DFT results

At the r²SCAN + spin-orbit coupling level, Cd$_{2}$Sn$_{2}$AsP$_{3}$ [C2] (remark: The undoped crystal's own electrons and holes change the coefficient by 10 μV/K or more up to 10¹⁸ per cm³ at 900 K, and the second set's often at heavier doping and lower temperature too. Those values hang on the gap, and on giving electrons and holes the same relaxation time. r2SCAN usually makes a gap too narrow. HSE06 gives these bands a gap of 0.99 eV) shows a thermoelectric power of the undoped crystal at 600 K with density-of-states scattering of -498 uV/K and a thermoelectric power of the undoped crystal at 900 K with density-of-states scattering of -317 uV/K.
According to r²SCAN and r²SCAN+rVV10, WMo$_{3}$Se$_{2}$S$_{6}$ [P$\bar{6}$m2] has a static relative permittivity of 12.0.
At the r²SCAN+rVV10 and r²SCAN level, NiP$_{2}$Se$_{6}$ [C2] (remark: signs depend on the cell's orientation) shows a piezoelectric stress coefficient e$_{14}$ of -0.02 C/m², a piezoelectric stress coefficient e$_{16}$ of -0.11 C/m², a piezoelectric stress coefficient e$_{21}$ of -0.10 C/m², a piezoelectric stress coefficient e$_{22}$ of 0.11 C/m², a piezoelectric stress coefficient e$_{23}$ of 0.03 C/m² and a piezoelectric stress coefficient e$_{25}$ of -0.02 C/m².
According to DFT-r2SCAN, Y$_{3}$ScO$_{6}$ [Ia$\bar{3}$] has an ε$_{∞}$ of 3.89, an ionic dielectric constant of 10.6, a n of 1.97, a birefringence Δn of 0.000, a sub-gap reflectivity R of 0.107 and an α$_{e}$ of 16.6 Å³ per formula unit.